DFT results

CuAg$_{2}$Co$_{5}$ (P3m1, #156) by MACE-MPA-0 (machine-learned potential) -> energy of formation 0.25 eV per atom
Mn2Cr3GaS8 (R-3m), neutral Cr-on-S antisite (next to 2 Cr, 1 Ga and 1 Mn), 28-atom cell by GGA-PBEsol -> mean outward shift of the defect site's first shell of neighbours -0.183 Å, largest shift of a host atom 1.073 Å
InPt$_{6}$Cr (P4/mmm, #123), manganese substitutional on chromium, 1 out of 4 by HSEsol -> density of states within about 0.4 eV of the Fermi level 0.545 states/eV per atom, spin polarisation near the Fermi level 14.82 %, net spin moment of the cell 17.46 μB, largest spin moment on one atom 4.353 μB
SnSSe (I2$_{1}$2$_{1}$2$_{1}$, #24), arsenic substitutional on selenium, x_As = 10% by GGA-PBEsol (remark: doubtful: it relaxed to a cell whose proportions differ from the given one's by over 8%) -> net spin moment of the cell 1 μB, largest spin moment on one atom 0.452 μB
PtS (P42/mmc), Na substituting for Pt, 1 in 16 by optB86b-vdW (remark: doubtful: it includes the strain energy of another functional's geometry) -> substitution energy -0.15 eV
Y4Ag4SeS3Te4 (Pm) by GGA-PBEsol -> volume 25.0 Å³ per atom
Ba3NiO4 (R-3c), N substituting for O (next to 6 Ba), 1 in 16 by r²SCAN -> lattice constant a 7.846 Å, lattice constant c 16.72 Å, mean distance from the doped site to its 6 nearest neighbours 2.781 Å, change in volume per atom 0.741 %
VNi$_{2}$PO$_{7}$ (Cm, #8), neutral vanadium antisite on the nickel site, 33-atom supercell by GGA-PBEsol (remark: doubtful) -> calculated widest gap near the Fermi level 0.464 eV
ScTaO4 (Pnc2) by DD-RSH-CAM -> median energy of the optical transitions 10.44 eV
Ir2NiCu2Al5 (Amm2), Cd substituting for Al (next to 6 Al, 6 Cu and 2 Ni), 1 in 20 by HSE -> density of states within about 0.4 eV of the Fermi level 0.196 states/eV per atom
CdZn3S4 (Cm), (010) surface, 9.6 Å film by r2SCAN+SOC (remark: doubtful: it includes the strain energy of another functional's geometry) -> surface energy 0.44 J/m²
In$_{8}$AgCa$_{2}$ (P4/mmm, #123), neutral interstitial indium, 44-atom supercell by r²SCAN (remark: doubtful: the result may have an error that comes from the set-up or the analysis) -> largest shift of a host atom 2.335 Å
PdFr$_{2}$Br$_{6}$ (Fm$\bar{3}$m, #225) by HSE -> calculated smallest direct gap 1.930 eV
Nb$_{3}$Se$_{5}$ (P1, #1), chlorine substitutional on selenium (site 4 of 10), 1 out of 30 by PET-MAD-S 1.6 (machine-learned potential) -> substitution energy 0.13 eV
stannite ZnCu$_{2}$SiTe$_{4}$, chromium substitutional on zinc, 1 out of 4 by GGA-PBEsol -> net spin moment of the cell 4 μB, largest spin moment on one atom 3.629 μB
Sn$_{6}$GeSi$_{5}$ (P3m1, #156), neutral tin vacancy defect (site 3 of 6), 36 atoms per supercell, pure elements as reference by LDA (remark: doubtful: it includes the strain energy of another functional's geometry) -> defect formation energy 0.78 eV
CoRhMgSi(110) surface (F$\bar{4}$3m, #216), 6.2 Å slab by GGA-PBEsol -> calculated band gap 0.00 eV
Zn$_{2}$Ag$_{5}$Ca$_{2}$ (P4/mmm, #123), gallium substitutional on zinc, 1 out of 8 by PET-OMat-S (machine-learned potential) -> substitution energy -0.22 eV
YbHg (Pm-3m) by HISS -> calculated band gap 0.00 eV
MoVTe4 (P-3m1), Al substituting for V, 1 in 6 by optPBE-vdW (remark: doubtful: the moment doesn't fit the electron count, so bands are partly filled on this k-mesh) -> net spin moment of the cell 5.062 μB, largest spin moment on one atom 1.096 μB
Au$_{3}$Y (Pmmn, #59) by HSE (remark: doubtful: it includes the strain energy of another functional's geometry) -> energy of formation -0.73 eV per atom
NiMg$_{2}$S$_{4}$ (Cmmm, #65) by BEEF-vdW -> calculated band gap 0.20 eV
monoclinic barium bismuthate (C2/m, #12), arsenic substitutional on bismuth (site 1 of 2), x_As = 12.5% by HSE -> lattice constant a 10.62 Å, lattice constant b 6.072 Å, lattice constant c 6.114 Å, mean distance from the doped site to its 6 nearest neighbours 1.887 Å, change in volume per atom -2.539 %
ordered Hf$_{0.5}$Ti$_{2.5}$Rh$_{4}$In (P2/m, #10) by r²SCAN (remark: doubtful: the cell and its end members may not have kept one structure) -> energy of mixing from Hf3Rh4In and Ti3Rh4In in the R-3m structure 12.69 meV/atom
AlMnSi (Pnma, #62) by SCAN+rVV10 (remark: doubtful) -> mean electron mass 1.08 electron masses
LaYO$_{3}$ (lanthanum yttrium oxide) (C2/m, #12) by r²SCAN (remark: doubtful) -> mean electron mass 1.16 electron masses
TiGeO$_{4}$, (100) thin film, roughly 9 angstroms thick, using the ordered phase's crystallographic axes, outermost titanium atoms replaced by niobium by HSE12s+SOC -> calculated band gap 0.00 eV
Cs$_{2}$GeI$_{4}$ (I4/mmm, #139) by PET-OMat-S+D3(BJ) (machine-learned potential) (remark: without LO-TO splitting) -> top optical phonon 90 cm⁻¹
VMoS$_{3}$Se (P3m1, #156) by SCAN+rVV10 -> density of states within about 0.4 eV of the Fermi level 0.165 states/eV per atom, spin polarisation near the Fermi level -29.86 %, largest spin moment on one atom 1.076 μB
ZnRhY$_{6}$ (C2/m, #12), silver substitutional on zinc, 1 out of 4 by GGA-PBEsol -> density of states within about 0.4 eV of the Fermi level 1.222 states/eV per atom
Bi$_{2}$Sb$_{4}$SeTe$_{8}$ (P3m1, #156), neutral bismuth antisite on the tellurium site (site 3 of 8), 45 atoms per supercell, pure elements as reference by r2SCAN+D4 (remark: doubtful: it includes the strain energy of another functional's geometry) -> defect formation energy 1.26 eV
Ba4AgAuO4F2 (C2/m) by AM05 (remark: doubtful) -> mean electron mass 1.04 electron masses